Computed values

Task: estimate the r²SCAN + spin-orbit coupling result for electrons in GaAl2P3 (No. 9).
Answer: thermopower at 900 K for a doping level of 1e+18 cm⁻³ -632 μV K⁻¹, thermopower at 900 K for a doping level of 1e+19 cm⁻³ -434 μV K⁻¹, thermopower at 900 K for a doping level of 1e+20 cm⁻³ -243 μV K⁻¹ and thermopower at 900 K for a doping level of 1e+21 cm⁻³ -96 μV K⁻¹

Task: estimate the HSE06 + spin-orbit coupling result for electrons in MgHg2Se2S (No. 36).
Answer: thermopower at 900 K for a doping level of 1e+18 cm⁻³ -378 μV K⁻¹, thermopower at 900 K for a doping level of 1e+19 cm⁻³ -193 μV K⁻¹ and thermopower at 900 K for a doping level of 1e+20 cm⁻³ -67 μV K⁻¹

Task: estimate the HSE06 + spin-orbit coupling result for holes in Ba2SnSbP (P21/m).
Answer: thermopower at 900 K for a doping level of 1e+18 cm⁻³ -114 μV K⁻¹, thermopower at 900 K for a doping level of 1e+19 cm⁻³ -51 μV K⁻¹, thermopower at 900 K for a doping level of 1e+20 cm⁻³ 191 μV K⁻¹ and thermopower at 900 K for a doping level of 1e+21 cm⁻³ 53 μV K⁻¹

Q: What does HSE06 + spin-orbit coupling give for electrons in Mg(H2PO4)2·2H2O (P21/c)?
A: The thermopower at 900 K for a doping level of 1e+18 cm⁻³ is -547 μV K⁻¹, the thermopower at 900 K for a doping level of 1e+19 cm⁻³ is -350 μV K⁻¹ and the thermopower at 900 K for a doping level of 1e+20 cm⁻³ is -167 μV K⁻¹.

Task: estimate the HSE06 + spin-orbit coupling result for holes in Zn3WN4 (No. 121).
Answer: thermopower at 900 K for a doping level of 1e+18 cm⁻³ 811 μV K⁻¹, thermopower at 900 K for a doping level of 1e+19 cm⁻³ 612 μV K⁻¹, thermopower at 900 K for a doping level of 1e+20 cm⁻³ 414 μV K⁻¹ and thermopower at 900 K for a doping level of 1e+21 cm⁻³ 221 μV K⁻¹

Q: What does HSE06 + spin-orbit coupling give for holes in hexalithium disilicate (No. 113) (remark: The holes are so heavy that they may hop rather than move in bands, which the calculation assumes)?
A: The thermopower at 900 K for a doping level of 1e+18 cm⁻³ is 883 μV K⁻¹, the thermopower at 900 K for a doping level of 1e+19 cm⁻³ is 684 μV K⁻¹, the thermopower at 900 K for a doping level of 1e+20 cm⁻³ is 486 μV K⁻¹ and the thermopower at 900 K for a doping level of 1e+21 cm⁻³ is 288 μV K⁻¹.

Task: estimate the HSE06 + spin-orbit coupling result for holes in tellurium (No. 148).
Answer: thermopower at 900 K for a doping level of 1e+18 cm⁻³ 167 μV K⁻¹, thermopower at 900 K for a doping level of 1e+19 cm⁻³ 476 μV K⁻¹, thermopower at 900 K for a doping level of 1e+20 cm⁻³ 331 μV K⁻¹ and thermopower at 900 K for a doping level of 1e+21 cm⁻³ 146 μV K⁻¹

Task: estimate the HSE06 + spin-orbit coupling result for holes in CaSc2O4 (Pnma).
Answer: thermopower at 900 K for a doping level of 1e+18 cm⁻³ 786 μV K⁻¹, thermopower at 900 K for a doping level of 1e+19 cm⁻³ 587 μV K⁻¹, thermopower at 900 K for a doping level of 1e+20 cm⁻³ 390 μV K⁻¹ and thermopower at 900 K for a doping level of 1e+21 cm⁻³ 202 μV K⁻¹

Q: What does HSE06 + spin-orbit coupling give for electrons in smirnite (Bi2O2(TeO3))?
A: The thermopower at 900 K for a doping level of 1e+18 cm⁻³ is -606 μV K⁻¹, the thermopower at 900 K for a doping level of 1e+19 cm⁻³ is -408 μV K⁻¹, the thermopower at 900 K for a doping level of 1e+20 cm⁻³ is -211 μV K⁻¹ and the thermopower at 900 K for a doping level of 1e+21 cm⁻³ is -29 μV K⁻¹.

Q: What does r²SCAN + spin-orbit coupling give for electrons in AgMg2InSe4 (No. 121)?
A: The thermopower at 900 K for a doping level of 1e+18 cm⁻³ is -419 μV K⁻¹, the thermopower at 900 K for a doping level of 1e+19 cm⁻³ is -228 μV K⁻¹ and the thermopower at 900 K for a doping level of 1e+20 cm⁻³ is -84 μV K⁻¹.

Q: What does HSE06 + spin-orbit coupling give for electrons in ε-oxovanadium(V) phosphate (No. 9)?
A: The thermopower at 900 K for a doping level of 1e+18 cm⁻³ is -809 μV K⁻¹, the thermopower at 900 K for a doping level of 1e+19 cm⁻³ is -610 μV K⁻¹, the thermopower at 900 K for a doping level of 1e+20 cm⁻³ is -412 μV K⁻¹ and the thermopower at 900 K for a doping level of 1e+21 cm⁻³ is -217 μV K⁻¹.

Task: estimate the HSE06 + spin-orbit coupling result for holes in BaSc2(SeO3)4 (No. 2).
Answer: thermopower at 900 K for a doping level of 1e+18 cm⁻³ 747 μV K⁻¹, thermopower at 900 K for a doping level of 1e+19 cm⁻³ 549 μV K⁻¹, thermopower at 900 K for a doping level of 1e+20 cm⁻³ 351 μV K⁻¹ and thermopower at 900 K for a doping level of 1e+21 cm⁻³ 156 μV K⁻¹

Task: estimate the HSE06 + spin-orbit coupling result for holes in K2ZnBr4 (P21/m).
Answer: thermopower at 900 K for a doping level of 1e+18 cm⁻³ 729 μV K⁻¹, thermopower at 900 K for a doping level of 1e+19 cm⁻³ 531 μV K⁻¹, thermopower at 900 K for a doping level of 1e+20 cm⁻³ 334 μV K⁻¹ and thermopower at 900 K for a doping level of 1e+21 cm⁻³ 143 μV K⁻¹

Q: What does r²SCAN + spin-orbit coupling give for holes in BiCuS (P1) (remark: The undoped crystal's own electrons and holes change the coefficient by 10 μV/K or more up to 10²¹ per cm³ at 300 K, up to 10²¹ at 600 K and up to 10²¹ at 900 K, and the second set's often at heavier doping and lower temperature too. Those values, of which some even have their sign reversed, hang on the overlap, and on giving electrons and holes the same relaxation time. r2SCAN can close a real gap. HSE06 gives these bands no gap)?
A: The thermopower at 900 K for a doping level of 1e+18 cm⁻³ is -2 μV K⁻¹, the thermopower at 900 K for a doping level of 1e+19 cm⁻³ is -1 μV K⁻¹, the thermopower at 900 K for a doping level of 1e+20 cm⁻³ is 3 μV K⁻¹ and the thermopower at 900 K for a doping level of 1e+21 cm⁻³ is 34 μV K⁻¹.

Q: What does HSE06 + spin-orbit coupling give for electrons in Au2SnS3 (Cmc21)?
A: The thermopower at 900 K for a doping level of 1e+18 cm⁻³ is -677 μV K⁻¹, the thermopower at 900 K for a doping level of 1e+19 cm⁻³ is -479 μV K⁻¹, the thermopower at 900 K for a doping level of 1e+20 cm⁻³ is -284 μV K⁻¹ and the thermopower at 900 K for a doping level of 1e+21 cm⁻³ is -106 μV K⁻¹.

Q: What does HSE06 + spin-orbit coupling give for electrons in Y2Cu2O2SeS (No. 99)?
A: The thermopower at 900 K for a doping level of 1e+18 cm⁻³ is -520 μV K⁻¹, the thermopower at 900 K for a doping level of 1e+19 cm⁻³ is -325 μV K⁻¹, the thermopower at 900 K for a doping level of 1e+20 cm⁻³ is -156 μV K⁻¹ and the thermopower at 900 K for a doping level of 1e+21 cm⁻³ is -95 μV K⁻¹.

Task: estimate the r²SCAN + spin-orbit coupling result for electrons in Zn2TeSe (No. 156).
Answer: thermopower at 900 K for a doping level of 1e+18 cm⁻³ -382 μV K⁻¹, thermopower at 900 K for a doping level of 1e+19 cm⁻³ -205 μV K⁻¹ and thermopower at 900 K for a doping level of 1e+20 cm⁻³ -74 μV K⁻¹

Q: What does HSE06 + spin-orbit coupling give for electrons in CaNb2F12 (No. 5) (remark: The electrons are so heavy that they may hop rather than move in bands, which the calculation assumes)?
A: The thermopower at 900 K for a doping level of 1e+18 cm⁻³ is -887 μV K⁻¹, the thermopower at 900 K for a doping level of 1e+19 cm⁻³ is -689 μV K⁻¹, the thermopower at 900 K for a doping level of 1e+20 cm⁻³ is -490 μV K⁻¹ and the thermopower at 900 K for a doping level of 1e+21 cm⁻³ is -292 μV K⁻¹.

Task: estimate the HSE06 + spin-orbit coupling result for holes in AgPS3 (No. 12).
Answer: thermopower at 900 K for a doping level of 1e+18 cm⁻³ 786 μV K⁻¹, thermopower at 900 K for a doping level of 1e+19 cm⁻³ 588 μV K⁻¹, thermopower at 900 K for a doping level of 1e+20 cm⁻³ 390 μV K⁻¹ and thermopower at 900 K for a doping level of 1e+21 cm⁻³ 192 μV K⁻¹

Task: estimate the r²SCAN + spin-orbit coupling result for holes in lead(II) tellurite (No. 76).
Answer: thermopower at 900 K for a doping level of 1e+18 cm⁻³ 815 μV K⁻¹, thermopower at 900 K for a doping level of 1e+19 cm⁻³ 617 μV K⁻¹, thermopower at 900 K for a doping level of 1e+20 cm⁻³ 418 μV K⁻¹ and thermopower at 900 K for a doping level of 1e+21 cm⁻³ 219 μV K⁻¹

Task: estimate the HSE06 + spin-orbit coupling result for electrons in InSnSbSe (No. 160).
Answer: thermopower at 900 K for a doping level of 1e+18 cm⁻³ 19 μV K⁻¹, thermopower at 900 K for a doping level of 1e+19 cm⁻³ 13 μV K⁻¹ and thermopower at 900 K for a doping level of 1e+20 cm⁻³ -41 μV K⁻¹

Q: What does HSE06 + spin-orbit coupling give for holes in TaCoSi (No. 62)?
A: The thermopower at 900 K for a doping level of 1e+18 cm⁻³ is -1 μV K⁻¹, the thermopower at 900 K for a doping level of 1e+19 cm⁻³ is -1 μV K⁻¹, the thermopower at 900 K for a doping level of 1e+20 cm⁻³ is 1 μV K⁻¹ and the thermopower at 900 K for a doping level of 1e+21 cm⁻³ is 14 μV K⁻¹.

Task: estimate the HSE06 + spin-orbit coupling result for holes in lithium yttrium double tungstate (No. 13).
Answer: thermopower at 900 K for a doping level of 1e+18 cm⁻³ 819 μV K⁻¹, thermopower at 900 K for a doping level of 1e+19 cm⁻³ 621 μV K⁻¹, thermopower at 900 K for a doping level of 1e+20 cm⁻³ 423 μV K⁻¹ and thermopower at 900 K for a doping level of 1e+21 cm⁻³ 230 μV K⁻¹

Task: estimate the HSE06 + spin-orbit coupling result for holes in RuGa2 (Fddd).
Answer: thermopower at 900 K for a doping level of 1e+18 cm⁻³ 272 μV K⁻¹, thermopower at 900 K for a doping level of 1e+19 cm⁻³ 261 μV K⁻¹ and thermopower at 900 K for a doping level of 1e+20 cm⁻³ 139 μV K⁻¹